{"formula": "free pair of neutral manganese and tantalum atoms", "case": "lowest electronic state found, spin-unrestricted", "xc": "scalar-relativistic r²SCAN", "⟨S²⟩(R = 0.7 Å)": 2.00, "⟨S²⟩(R = 0.8 Å)": 0.00, "⟨S²⟩(R = 0.9 Å)": 0.00, "⟨S²⟩(R = 1 Å)": 0.00, "⟨S²⟩(R = 1.1 Å)": 0.17, "⟨S²⟩(R = 1.2 Å)": 0.22}
{"formula": "polar o-HfO2 with 3.12% of the cations replaced by Ca and 1.56% of the O sites left vacant as compensation", "case": "(111) film at -1% biaxial strain, one quasi-random Hf31CaO63 cell, single domain, axis 1 the long one and 3 along the polarization as counted from fluorite", "xc": "LDA", "remark": "not checked against measurements", "elastic stiffness C44 [GPa]": 93, "elastic stiffness C55 [GPa]": 96, "elastic stiffness C66 [GPa]": 134}
{"formula": "gaseous CH3CHFCH3⁺", "case": "doublet, cation of: 2-fluoropropane", "xc": "ωB97X-D3(BJ)", "minimum Hirshfeld charge on a single CH3 group [e]": 0.24, "highest sum of Hirshfeld atomic charges within one CH3 group [e]": 0.41, "Hirshfeld fragment charge q(CH) [e]": 0.30, "q_Hirshfeld(F) [e]": 0.05, "lowest CH3 group spin population (Hirshfeld)": 0.11, "highest CH3 group spin population (Hirshfeld)": 0.47}
{"formula": "gas-phase reaction Al(OMe)3 → AlH(OMe)2 + HCHO", "xc": "ωB97M-V//PBE0-D3(BJ)", "remark": "not checked against measurements; the saddle lies below the separated products", "one-step activation enthalpy at 298 K [kJ/mol]": 196.0, "single-step barrier height in Gibbs free energy at 298 K and 1 bar [kJ/mol]": 194, "single-step barrier height in Gibbs free energy at 500 K and 1 bar [kJ/mol]": 193, "single-step barrier height in Gibbs free energy at 700 K and 1 bar [kJ/mol]": 191}
{"formula": "reaction PFBr(g) → PBr(g) + F(g)", "xc": "ωB97M-V//ωB97X-D3(BJ)", "remark": "not checked against measurements", "bond strength (BDE, 0 K) [eV]": 4.87}
{"formula": "gas-phase reaction Sn(OMe)4 + NH3 → Sn(NH2)(OMe)3 + MeOH", "xc": "ωB97M-V//PBE0-D3(BJ)", "remark": "not checked against measurements; the saddle lies below the separated products; the reactants first form a complex; the barrier from the reactants' complex may be much higher", "one-step enthalpic barrier at 298 K, measured from the isolated reactants [kJ/mol]": -0.1, "ΔG‡ (298 K, 1 bar), one step, relative to separated reactants [kJ/mol]": 48, "ΔG‡ (500 K, 1 bar), one step, relative to separated reactants [kJ/mol]": 80, "ΔG‡ (700 K, 1 bar), one step, relative to separated reactants [kJ/mol]": 111}
{"formula": "clean Si-Co-Si trilayer-terminated CoSi2(111)", "case": "N atom (bonded to 3 C, and to Si of the surface) of intact adsorbed NMe3, coverage 0.91 per nm²", "xc": "RPBE ΔSCF on r²SCAN+rVV10 geometries", "remark": "its lab check passed, but had no case like this", "N 1s BE (vs. E_F, one-point calibration to experiment) [eV]": 400.64}
{"formula": "HfZrO4", "sg": "No. 65", "case": "substitutional P on the O site, on the 4g site with 1 Hf + 2 Zr neighbours at a mean 2.10 Å", "xc": "DD-RSH-CAM", "remark": "this method missed its lab check", "(+3/-1) thermodynamic transition level above the valence band edge [eV]": 4.04, "(+3/-1) thermodynamic transition level below the conduction band edge [eV]": 2.41}
{"formula": "CH3CH2CH3(ads) → CH3CH2CH2(ads) + H(ads) on IrAl(110) with mixed Al/Ir termination", "xc": "harmonic transition-state theory on r²SCAN+rVV10//rev-vdW-DF2", "remark": "the same calculation in rev-vdW-DF2 missed its lab check on barriers", "log₁₀ of the forward rate constant k_f (s⁻¹) at 200 °C": 6.5, "log₁₀ of the forward rate constant k_f (s⁻¹) at 300 °C": 7.5, "log₁₀ of the forward rate constant k_f (s⁻¹) at 400 °C": 8.2, "log10 k_b (s⁻¹ per site, unit coverages) at 300 °C": 6.1, "log10 γ at 300 °C, γ = reaction probability per gas-surface collision": -4.1}
{"formula": "amorphous Ga-Zn mixed oxide with a molar Ga-to-Zn ratio of 1:5", "case": "O atom (bonded to 1 Ga and 3 Zn; 3.17 Å from the defect) at interstitial H (charge -1; as H on metal; nearest metals Zn at 1.6 Å, Zn at 1.7 Å, Zn at 2.2 Å, Zn at 2.8 Å and Zn at 3.2 Å)", "xc": "r2SCAN", "remark": "such values missed their lab check; a learned potential made the glass; usually not the lowest form at this charge; includes a lasting rearrangement of the glass", "C_Q (e²qQ/h) of ¹⁷O [MHz]": 3.05, "η (EFG)": 0.46}
{"formula": "zinc-blende GaAs", "sg": "F-43m", "case": "B on Ga's site next to O on As's site, charge -1", "xc": "r2SCAN", "remark": "such values missed their lab check, which had only other elements; one k-point can split like atoms by about 0.3 eV", "Ga 2p binding energy shift relative to defect-free bulk in the initial-state approximation (single atom 2.4 Å from the defect centre) [eV]": 0.24, "initial-state chemical shift of the Ga 2p binding energy with respect to the defect-free host, averaged over 2 atoms located 3.0 Å from the center of the defect [eV]": 0.09, "initial-state chemical shift of the Ga 2p binding energy with respect to the defect-free host, averaged over 2 atoms located 3.8 Å from the center of the defect [eV]": -0.27, "initial-state chemical shift of the Ga 2p binding energy with respect to the defect-free host, averaged over 2 atoms located 4.7 Å from the center of the defect [eV]": -0.42, "Ga 2p binding energy shift relative to defect-free bulk in the initial-state approximation (single atom 5.4 Å from the defect centre) [eV]": -0.32, "Ga 2p binding energy shift relative to defect-free bulk in the initial-state approximation (single atom 5.6 Å from the defect centre) [eV]": -0.39}
{"formula": "Pt2Ga", "sg": "Pmma", "case": "r2SCAN structure, axes b < c < a", "xc": "r²SCAN + SOC + Boltzmann transport with a constant relaxation time", "remark": "the same calculation in r2SCAN missed its lab check on Hall coefficients for a constant mean free path", "ordinary Hall coefficient R_0 at 295 K in a weak field parallel to a (negative for electron-like carriers) [×10⁻¹⁰ m³/C]": -18.5, "normal Hall coefficient at 295 K (low field along b, negative for n-type conduction) [×10⁻¹⁰ m³/C]": -26.0, "R_H (ordinary, B → 0, B ∥ c, T = 295 K, negative if electron-like) [×10⁻¹⁰ m³/C]": 6.82, "low-field ordinary Hall constant at 295 K, averaged over field directions (positive if hole-like) [×10⁻¹⁰ m³/C]": -12.6}
{"formula": "α-PbO2-type TiO2 with 2 Te for Ti in 8 formula units", "case": "one quasi-random cell, stress-free", "xc": "r²SCAN+rVV10", "remark": "this method missed its lab check; these methods wrongly put other TiO2 phases below rutile; the α-PbO2-type cell's phonons weren't tested", "relative energy (rutile = 0) [meV per formula unit]": -60.1}
{"formula": "ordinary oxygen site in the vicinity of the interface of amorphous SiO2 on amorphous InGaZnO4", "case": "5.6 Å into the amorphous SiO2 from interface 2, total charge +1, reaction: among the atoms of O-H, a step that breaks O-H and forms O-H", "xc": "HISS", "remark": "one path at one site in one model; not checked against measurements", "energy of the final state relative to the initial state [eV]": 0.45}
{"formula": "Cl-transfer step from adsorbed AlHCl to the Ni(111) surface, AlHCl* → AlH* + Cl*", "xc": "harmonic transition-state theory on optB88-vdW//rev-vdW-DF2", "remark": "the same calculation in rev-vdW-DF2 missed its lab check on barriers", "log₁₀ of the forward rate constant k_f (s⁻¹) at 200 °C": 11.2, "log₁₀ of the forward rate constant k_f (s⁻¹) at 300 °C": 11.4, "log₁₀ of the forward rate constant k_f (s⁻¹) at 400 °C": 11.5, "log10 k_b (s⁻¹ per site, unit coverages) at 300 °C": 10.6}
{"formula": "D022 Al3Ta", "sg": "I4/mmm", "case": "r2SCAN structure", "xc": "r²SCAN + SOC", "resistivity–mean free path product for transport along a, constant-λ approximation [×10⁻¹⁶ Ω m²]": 78.1, "ρ₀λ product along c (constant mean free path approximation) [×10⁻¹⁶ Ω m²]": 73.3, "ρ×λ figure of merit (constant mean free path, from the isotropic average of the conductivity tensor) [×10⁻¹⁶ Ω m²]": 76.4}
{"formula": "hydroxyl-covered wurtzite-type ZnO(0001) bearing 5.6 bridge-bonded OH groups per square nanometer", "case": "surface O atom (bonded to 2 H and Zn; donating an H bond to Cl, donating an H bond to O; 0.7 Å above the adsorbate-free surface's top heavy atom) beside reacted SiCl4 (split into Cl3Si (on O) and Cl (on Zn)), coverage 0.92 per nm²", "xc": "r²SCAN on r²SCAN+rVV10 geometries", "remark": "the slab has an unscreened polarization field; other products may be lower", "ground-state partial charge on O from Bader analysis [e]": -1.33, "Bader atomic charge q(O) in the core-hole final state, hole charge counted [e]": -1.07}
{"formula": "Ge4Se3S", "sg": "P-1", "case": "Cl on Se's site, an ordered alloy, on the 2i site with 3 Ge neighbours at a mean 2.56 Å, in the growth that favours it most, with chemical potentials relative to the elements of -1.44 eV for Cl and -0.48 eV for Se", "xc": "r²SCAN+rVV10 with HSE06 band edges", "remark": "not checked against measurements", "charge-state +1 formation energy (E_F at the VB maximum) [eV]": 0.07, "charge-state -1 formation energy (E_F at the VB maximum) [eV]": 2.56, "formation energy for E_F in the middle of the band gap [eV]": 0.80}
{"formula": "amorphous mixed oxide of indium, gallium and zinc in the atomic proportions 1:3:6", "case": "O atom (bonded to 1 In, 1 Ga and 1 Zn; 2.43 Å from the defect) at interstitial H (charge -1; as a hydroxyl; nearest metals Zn at 2.5 Å, Ga at 2.5 Å, In at 2.6 Å, Zn at 2.6 Å and Zn at 2.9 Å)", "xc": "r2SCAN", "remark": "not checked against measurements; a learned potential made the glass; metals trap two of the electrons, and in HSE06 such forms are almost never as stable as charge +1; includes a lasting rearrangement of the glass; without the cell's charged background, about 0.2 eV higher per unit of positive charge; with the core hole its sign may differ", "ΔE_B(O 1s, initial state) with respect to the pristine-film O average [eV]": -0.17, "initial-state ΔBE(O 1s) vs. the same atom without the defect [eV]": -0.39}
{"formula": "interstitial H in amorphous In-Ga-Zn oxide (In:Ga:Zn = 1:4:1)", "case": "174-atom sample no. 4", "xc": "DD-PBE0 + transition-state theory with r²SCAN prefactors", "remark": "a learned potential made the glass; the activation energy is too high, to judge by measurements", "log10 of the defect diffusivity in cm²/s, charge +1, 100 °C": -23.1, "log10 of the defect diffusivity in cm²/s, charge +1, 200 °C": -18.6, "log10 of the defect diffusivity in cm²/s, charge +1, 300 °C": -15.7, "log10 of the defect diffusivity in cm²/s, charge +1, 400 °C": -13.6}
{"formula": "non-crystalline SiCN hydrogenated to 21 at.% H (cell formula Si46N32C26H28)", "case": "one triplet O2 molecule, at one cell's lowest site, centred 2.13 Å from the nearest atom of the undisturbed glass, closest contact O to H 2.39 Å", "xc": "r²SCAN on r²SCAN+rVV10 geometries", "remark": "not checked against measurements; the glass is a bond-switching model; bonds of the glass change; the search can miss sites where the gas takes an electron or reacts; for the intact gas, which may also react with the glass", "solution energy E_sol (gas-phase reference, negative = bound) [eV]": -0.02}
{"formula": "amorphous SiO2 with 4.1 OH per 100 Å² of surface", "case": "tetrakis(ethylmethylamido)hafnium adsorbed on a full inhibitor layer of bis(dimethylamino)dimethylsilane (bound by SiMe2(NMe2)2 + H* → SiC4H12N* + C2H7N; 2.1 per nm²), 1.45 nm² cell, gas at 10 Pa", "xc": "transition-state theory on r²SCAN+rVV10", "remark": "not checked against measurements; one patch of a glass that a learned potential made; the slab has a lower form; with estimated vibrations", "log10 of the equilibrium site occupancy (fraction of sites) by the intact molecule at 250 °C, neglecting reactions": -9.9}
{"formula": "4H-SiC(000-1) surface covered with H atoms", "case": "reaction SiH3(g) + H* → SiH4(g) (abstraction by a radical) at a surface C atom, 0.98 nm² cell", "xc": "RPBE//r²SCAN+rVV10", "remark": "r2SCAN+rVV10 missed its lab check on barriers", "forward barrier from the adsorbed state [eV]": 0.60, "energy of the activated complex with the isolated reactants taken as zero [eV]": 0.65, "reverse barrier height measured from the adsorbed product state [eV]": 0.22, "maximum rise in energy from any state to a later one on the full reaction and desorption profile [eV]": 0.65}
{"formula": "monoclinic Nb6C5", "sg": "No. 12", "case": "r2SCAN structure, axes c < a < b", "xc": "LAK + Boltzmann transport with a constant mean free path", "remark": "not checked against measurements", "transverse ordinary magnetoresistance Δρ/ρ_0 (three-axis mean, B × mean free path = 100 T·nm) [%]": 2.2, "transverse ordinary magnetoresistance Δρ/ρ_0 (three-axis mean, B × mean free path = 1000 T·nm) [%]": 71, "orbital contribution to the longitudinal magnetoresistance at Bλ = 100 T nm, averaged over x, y and z [%]": 0.98, "orbital contribution to the longitudinal magnetoresistance at Bλ = 1000 T nm, averaged over x, y and z [%]": 20}
{"formula": "the gas-phase reaction AlCl2(OiPr) → AlCl(OiPr) + Cl", "xc": "ωB97M-V//PBE0-D3(BJ)", "remark": "not checked against measurements", "BDE_298 [kJ/mol]": 498.4, "reaction Gibbs free energy at 298 K and 1 bar [kJ/mol]": 457, "reaction Gibbs free energy at 500 K and 1 bar [kJ/mol]": 429, "reaction Gibbs free energy at 700 K and 1 bar [kJ/mol]": 401}
{"formula": "the gas-phase dissociation Hdmamp⁺ → (CH3)2NCH2C(CH3)2⁺ (rearranged) + OH", "case": "parent molecule: 1-dimethylamino-2-methyl-2-propanol", "xc": "ωB97M-V//ωB97X-D3(BJ)", "remark": "not checked against measurements", "energy change on dissociation at 0 K [eV]": 2.01}
{"formula": "single Sn atom on S-deficient freestanding monolayer 1H-TaS2, one S atom removed from the top surface", "case": "where it lands from above, in a periodic sheet of 47 atoms", "xc": "rev-vdW-DF2", "work function of the atom-bearing side [eV]": 5.73}
{"formula": "TiN(100) + 22.4 F/nm² (adsorbed on the bare surface)", "case": "reaction HF(g) → F(surface) + 1/2 H2(g), 0.71 nm² cell", "xc": "r²SCAN+rVV10", "remark": "not checked against measurements; a rebuilt layer, which a real surface needn't reach; the slab may be too thin", "mean energy of reaction for building up this coverage from zero [eV]": -1.20}
{"formula": "otherwise chlorine-covered silicon (001)-(2×1) surface", "case": "reaction SiH4(g) → SiH3* + H* (dissociative adsorption) at the two atoms of one dimer (bare Si and bare Si), 2.36 nm² cell", "xc": "r²SCAN+rVV10", "product-state bond length of the newly formed Si–Si bond [Å]": 2.36, "length of the newly formed H-Si bond in the product [Å]": 1.49}
{"formula": "one Co atom on free-standing monolayer 1H-WSe2 with one Se vacancy in the upper face", "case": "where it lands from above, in a periodic sheet of 80 atoms", "xc": "HSE06+rVV10 on r²SCAN+rVV10 geometries", "highest occupied molecular orbital (HOMO) energy with respect to the vacuum on the atom's side of the sheet [eV]": -5.31, "LUMO energy relative to the vacuum level on the atom's side [eV]": -3.86}
{"formula": "Zn(C2H5)(hfac)(ads) on Rh(111)", "case": "hfac: hexafluoroacetylacetonate", "xc": "optB88-vdW//rev-vdW-DF2", "remark": "the same calculation in rev-vdW-DF2 missed its lab check on binding energies", "harmonic-oscillator adsorption free energy at 10 Pa, 200 °C [eV]": -1.16, "harmonic-oscillator adsorption free energy at 10 Pa, 300 °C [eV]": -0.84, "harmonic-oscillator adsorption free energy at 10 Pa, 400 °C [eV]": -0.52}
{"formula": "antipolar orthorhombic Hf0.5Zr0.5O2 (Pbca) with 6.25 cat.% Ga, 6.25 cat.% Sc and charge-compensating oxygen vacancies (3.12% of O sites)", "case": "stress-free, one quasi-random Hf14Zr14Ga2Sc2O62 cell", "xc": "r²SCAN+rVV10", "remark": "not checked against measurements; a more distorted form of the stress-free polar phase is lower", "E − E_Pca2_1 [meV per formula unit]": -12.4}